[N12] PbCd2ZnSe4 (Cm), (010) surface, 10.6 Å film (remark: doubtful: it includes the strain energy of another functional's geometry): surface energy = 0.09 J/m²
[r²SCAN] Hf₂ZnN(11-20) surface (R-3m), 8.0 Å film: surface energy = 2.15 J/m²
[PBEsol+SOC] VNi₂Al(1 1 0) surface (P4/mmm), 3.7 Å film: surface energy = 2.25 J/m²
[r²SCAN] Li₂NbF₆(10-10) surface (P-31m), 8.6 Å film: surface energy = 0.36 J/m²
[LDA] ZrTiN₂(10-10) surface (P-3m1), 3.6 Å film (remark: doubtful: it includes the strain energy of another functional's geometry): surface energy = 3.15 J/m²
[HSE] Mg₂Zn₃S₄Se(1 0 0) surface (Imm2), 7.8 Å film: surface energy = 0.47 J/m²
[BEEF-vdW] Al₅P₂As₃(1 0 0) surface (C2), 4.4 Å film (remark: doubtful: it includes the strain energy of another functional's geometry): surface energy = 1.46 J/m²
[LDA] NiSi (Pmmn), (100) surface, 4.4 Å film (remark: doubtful: it includes the strain energy of another functional's geometry): surface energy = 2.08 J/m²
[HSE] SmNi2B2C (I4/mmm), (100) surface, 5.4 Å film (remark: doubtful: it includes the strain energy of another functional's geometry): surface energy = 1.90 J/m²
[GGA-PBEsol] Ti₂Ag₃(1 0 0) surface (P4/nmm), 6.7 Å film: surface energy = 1.84 J/m²
[r2SCAN+SOC] Ti₅WZn₂(1 0 0) surface (I4/mmm), 9.0 Å film (remark: doubtful: it includes the strain energy of another functional's geometry): surface energy = 2.10 J/m²
[LDA] Mg₅Zn₄(1 0 0) surface (I4/mmm), 4.4 Å film (remark: doubtful: it includes the strain energy of another functional's geometry): surface energy = 0.86 J/m²
[TM] CdSnZnO₃(0 1 0) surface (P2₁/m), 6.6 Å film (remark: doubtful: it includes the strain energy of another functional's geometry): surface energy = 0.78 J/m²
[LDA] IrO2 (P42/mnm), (100) surface, 11.2 Å film (remark: doubtful: it includes the strain energy of another functional's geometry): surface energy = 2.58 J/m²
[r²SCAN] Sc₃Ir₂In₃(10-10) surface (P-62m), 12.8 Å film: surface energy = 1.61 J/m²
[SevenNet-0 (machine-learned potential)] Y₅AsSb₄(1 0 0) surface (I4/mmm), 8.6 Å film: surface energy = 0.93 J/m²